Within r2SCAN+rVV10, Hf₂S₄Si₂Te₃ (#2) is found to have a formation energy from the elements of -0.99 eV/atom.